{"compound": "amorphous In-Zn oxide (In:Zn = 1:1)", "system": "O atom (neighbours Zn at 1.99 Å (which has 4 O), Zn at 1.99 Å (4 O), In at 2.16 Å (5 O), In at 2.17 Å (6 O)), defect-free, quenched sample 6", "method": "r2SCAN", "remark": "not checked against measurements; a learned potential made the glass", "initial-state contribution to the O 1s binding energy shift from the average over O atoms in the defect-free film [eV]": -0.18}
{"compound": "amorphous Ga-Zn oxide (Ga:Zn = 2:1)", "system": "O atom (bonded to 3 Ga; 3.17 Å from the defect) at interstitial H (charge -1; as a hydroxyl; nearest metals Ga at 2.4 Å, Zn at 2.4 Å, Zn at 2.5 Å, Ga at 3.0 Å and Ga at 3.4 Å)", "method": "r2SCAN", "remark": "not checked against measurements; a learned potential made the glass; metals trap two of the electrons; includes a lasting rearrangement of the glass; without the cell's charged background, about 0.2 eV higher per unit of positive charge; with the core hole its sign may differ", "initial-state contribution to the O 1s binding energy shift from the average over O atoms in the defect-free film [eV]": 0.59, "initial-state O 1s core-level binding energy shift relative to the same atom in the defect-free structure [eV]": 0.29}
{"compound": "amorphous GaZnO_x (Ga/Zn = 1/1)", "system": "O atom (bonded to 3 Ga; to 3 Ga and 1 Zn without the defect; 2.78 Å from the defect) at an O vacancy holding one H (charge -1; as H on metal; the missing O was bonded to 1 Ga and 3 Zn; nearest metals Zn at 1.7 Å, Zn at 1.9 Å, Ga at 2.2 Å, Zn at 2.6 Å and Ga at 3.2 Å)", "method": "r2SCAN", "remark": "not checked against measurements; a learned potential made the glass; metals trap two of the electrons; without the cell's charged background, about 0.2 eV higher per unit of positive charge; with the core hole its sign may differ", "initial-state contribution to the O 1s binding energy shift from the average over O atoms in the defect-free film [eV]": -0.30, "initial-state O 1s core-level binding energy shift relative to the same atom in the defect-free structure [eV]": -0.15}
{"compound": "amorphous InZnO_x (In/Zn = 2/1)", "system": "O atom (bonded to 3 In and 1 Zn; 2.68 Å from the defect) at interstitial H (charge -1; as a hydroxyl; nearest metals In at 2.4 Å, In at 2.5 Å, In at 2.6 Å, Zn at 2.6 Å and In at 2.9 Å)", "method": "r2SCAN", "remark": "not checked against measurements; a learned potential made the glass; the structure isn't a minimum in HSE06; it may ionize in a larger cell; metals trap two of the electrons, and in HSE06 such forms are almost never as stable as charge +1; includes a lasting rearrangement of the glass; without the cell's charged background, about 0.2 eV higher per unit of positive charge; with the core hole its sign may differ", "initial-state contribution to the O 1s binding energy shift from the average over O atoms in the defect-free film [eV]": 0.03, "initial-state O 1s core-level binding energy shift relative to the same atom in the defect-free structure [eV]": 0.32}
{"compound": "amorphous GaZnO_x (Ga/Zn = 1/5)", "system": "O atom (bonded to 4 Zn; 3.38 Å from the defect) at an O vacancy holding one H (charge +1; as H on metal; the missing O was bonded to 5 Zn; nearest metals Zn at 2.1 Å, Zn at 2.1 Å, Zn at 2.4 Å, Zn at 2.4 Å and Zn at 2.8 Å)", "method": "r2SCAN", "remark": "not checked against measurements; a learned potential made the glass; without the cell's charged background, about 0.2 eV higher per unit of positive charge; with the core hole its sign may differ", "initial-state contribution to the O 1s binding energy shift from the average over O atoms in the defect-free film [eV]": 0.45, "initial-state O 1s core-level binding energy shift relative to the same atom in the defect-free structure [eV]": 0.10}
{"compound": "amorphous In-Ga-Zn oxide (In:Ga:Zn = 1:3:6)", "system": "O atom (bonded to 2 Ga and 1 Zn; 2.86 Å from the defect) at an O vacancy holding two H (charge 0; as two H on metals; the missing O was bonded to 1 Ga and 3 Zn; nearest metals Ga at 1.6 Å, Zn at 2.1 Å, Zn at 2.2 Å, Zn at 2.7 Å and Zn at 3.4 Å)", "method": "r2SCAN", "remark": "not checked against measurements; a learned potential made the glass; with the core hole its sign may differ", "initial-state contribution to the O 1s binding energy shift from the average over O atoms in the defect-free film [eV]": -0.02, "initial-state O 1s core-level binding energy shift relative to the same atom in the defect-free structure [eV]": 0.13}
{"compound": "amorphous InGaO_x (In/Ga = 1/5)", "system": "O atom (bonded to 3 Ga; 2.70 Å from the defect) at an O vacancy holding two H (charge +2; as one H on metal and a hydroxyl; the missing O was bonded to 1 In and 2 Ga; nearest metals Ga at 1.8 Å, Ga at 1.9 Å, In at 2.5 Å, Ga at 3.2 Å and Ga at 3.6 Å)", "method": "r2SCAN", "remark": "not checked against measurements; a learned potential made the glass; without the cell's charged background, about 0.2 eV higher per unit of positive charge; with the core hole its sign may differ", "initial-state contribution to the O 1s binding energy shift from the average over O atoms in the defect-free film [eV]": 0.06, "initial-state O 1s core-level binding energy shift relative to the same atom in the defect-free structure [eV]": 0.14}
{"compound": "amorphous multicomponent oxide with In, Ga and Zn cations in a mole ratio of 1:4:1", "system": "O atom (bonded to 1 In, 2 Ga and 1 Zn; 3.06 Å from the defect) at interstitial H (charge +1; as a hydroxyl; nearest metals Ga at 2.4 Å, Ga at 2.4 Å, Zn at 2.4 Å, Ga at 2.8 Å and Zn at 3.1 Å)", "method": "r2SCAN", "remark": "not checked against measurements; a learned potential made the glass; without the cell's charged background, about 0.2 eV higher per unit of positive charge; with the core hole its sign may differ", "initial-state contribution to the O 1s binding energy shift from the average over O atoms in the defect-free film [eV]": 0.10, "initial-state O 1s core-level binding energy shift relative to the same atom in the defect-free structure [eV]": -0.01}
{"compound": "amorphous multicomponent oxide with In, Ga and Zn cations in a mole ratio of 2:3:1", "system": "O atom (bonded to 3 In; 3.62 Å from the defect) at interstitial H (charge -1; as a hydroxyl; nearest metals In at 2.6 Å, Ga at 2.8 Å, In at 2.9 Å, Ga at 3.0 Å and In at 3.1 Å)", "method": "r2SCAN", "remark": "not checked against measurements; a learned potential made the glass; metals trap two of the electrons, and in HSE06 such forms are almost never as stable as charge +1; includes a lasting rearrangement of the glass; without the cell's charged background, about 0.2 eV higher per unit of positive charge; with the core hole its sign may differ", "initial-state contribution to the O 1s binding energy shift from the average over O atoms in the defect-free film [eV]": -0.42, "initial-state O 1s core-level binding energy shift relative to the same atom in the defect-free structure [eV]": 0.02}
{"compound": "non-crystalline InGaZnO4 formed by cooling at 270 kelvin per picosecond", "system": "O atom (bonded to 1 In, 1 Ga and 1 Zn; to 2 In, 1 Ga and 1 Zn without the defect; 3.02 Å from the defect) at an O vacancy with one H 4.6 Å away (charge +1; as H on metal; the missing O was bonded to 1 In and 3 Zn; the metals nearest to the vacant site are Zn at 1.9 Å, Zn at 2.3 Å, In at 2.6 Å, Zn at 2.9 Å and Ga at 3.2 Å)", "method": "r2SCAN", "remark": "not checked against measurements; a learned potential made the glass; includes a lasting rearrangement of the glass; without the cell's charged background, about 0.2 eV higher per unit of positive charge; with the core hole its sign may differ", "initial-state contribution to the O 1s binding energy shift from the average over O atoms in the defect-free film [eV]": -0.04, "initial-state O 1s core-level binding energy shift relative to the same atom in the defect-free structure [eV]": -0.19}
{"compound": "amorphous In2O3", "system": "O atom (bonded to 4 In; 2.91 Å from the defect) at interstitial H (charge -1; as a hydroxyl; nearest metals In at 2.5 Å, In at 2.6 Å, In at 2.7 Å, In at 2.8 Å and In at 2.9 Å)", "method": "r2SCAN", "remark": "not checked against measurements; a learned potential made the glass; it may ionize in a larger cell; metals trap two of the electrons, and in HSE06 such forms are almost never as stable as charge +1; includes a lasting rearrangement of the glass; without the cell's charged background, about 0.2 eV higher per unit of positive charge; with the core hole its sign may differ", "initial-state contribution to the O 1s binding energy shift from the average over O atoms in the defect-free film [eV]": 0.26, "initial-state O 1s core-level binding energy shift relative to the same atom in the defect-free structure [eV]": 0.12}
{"compound": "amorphous multicomponent oxide with In, Ga and Zn cations in a mole ratio of 5:1:3", "system": "O atom (bonded to 3 In and 1 Zn; 2.56 Å from the defect) at interstitial H (charge +1; as a hydroxyl; nearest metals Zn at 2.3 Å, Zn at 2.4 Å, Zn at 2.6 Å, In at 2.8 Å and Zn at 3.0 Å)", "method": "r2SCAN", "remark": "not checked against measurements; a learned potential made the glass; without the cell's charged background, about 0.2 eV higher per unit of positive charge; with the core hole its sign may differ", "initial-state contribution to the O 1s binding energy shift from the average over O atoms in the defect-free film [eV]": -0.03, "initial-state O 1s core-level binding energy shift relative to the same atom in the defect-free structure [eV]": 0.09}
{"compound": "amorphous InGaO_x (In/Ga = 1/2)", "system": "O atom (bonded to 4 Ga; 3.88 Å from the defect) at interstitial H (charge -1; as H on metal; nearest metals Ga at 1.7 Å, Ga at 1.9 Å, In at 3.3 Å, Ga at 3.4 Å and Ga at 3.4 Å)", "method": "r2SCAN", "remark": "not checked against measurements; a learned potential made the glass; usually not the lowest form at this charge; without the cell's charged background, about 0.2 eV higher per unit of positive charge; with the core hole its sign may differ", "initial-state contribution to the O 1s binding energy shift from the average over O atoms in the defect-free film [eV]": 0.91, "initial-state O 1s core-level binding energy shift relative to the same atom in the defect-free structure [eV]": -0.01}
{"compound": "amorphous multicomponent oxide with In, Ga and Zn cations in a mole ratio of 2:1:3", "system": "O atom (bonded to 4 Zn; 3.33 Å from the defect) at an O vacancy (charge +2; the missing O was bonded to 1 Ga and 3 Zn; nearest metals Zn at 2.3 Å, Zn at 2.4 Å, Zn at 2.6 Å, Ga at 3.0 Å and Zn at 3.4 Å)", "method": "r2SCAN", "remark": "not checked against measurements; a learned potential made the glass; without the cell's charged background, about 0.2 eV higher per unit of positive charge; with the core hole its sign may differ", "initial-state contribution to the O 1s binding energy shift from the average over O atoms in the defect-free film [eV]": 0.21, "initial-state O 1s core-level binding energy shift relative to the same atom in the defect-free structure [eV]": 0.12}
{"compound": "amorphous In-Zn oxide (In:Zn = 1:5)", "system": "O atom (bonded to 2 In and 2 Zn; 3.26 Å from the defect) at interstitial H (charge -1; as a hydroxyl; nearest metals Zn at 2.4 Å, Zn at 2.6 Å, Zn at 2.7 Å, Zn at 2.9 Å and Zn at 3.0 Å)", "method": "r2SCAN", "remark": "not checked against measurements; a learned potential made the glass; it may ionize in a larger cell; metals trap two of the electrons, and in HSE06 such forms are almost never as stable as charge +1; without the cell's charged background, about 0.2 eV higher per unit of positive charge; with the core hole its sign may differ", "initial-state contribution to the O 1s binding energy shift from the average over O atoms in the defect-free film [eV]": 0.06, "initial-state O 1s core-level binding energy shift relative to the same atom in the defect-free structure [eV]": -0.06}
{"compound": "amorphous multicomponent oxide with In, Ga and Zn cations in a mole ratio of 3:2:1", "system": "O atom (bonded to 1 In, 1 Ga and 2 Zn; 3.55 Å from the defect) at an O vacancy holding two H (charge 0; as two H on metals; the missing O was bonded to 2 In, 1 Ga and 1 Zn; nearest metals Zn at 1.7 Å, Ga at 2.0 Å, In at 2.8 Å, In at 2.8 Å and In at 3.2 Å)", "method": "r2SCAN", "remark": "not checked against measurements; a learned potential made the glass; includes a lasting rearrangement of the glass; with the core hole its sign may differ", "initial-state contribution to the O 1s binding energy shift from the average over O atoms in the defect-free film [eV]": 0.10, "initial-state O 1s core-level binding energy shift relative to the same atom in the defect-free structure [eV]": -0.11}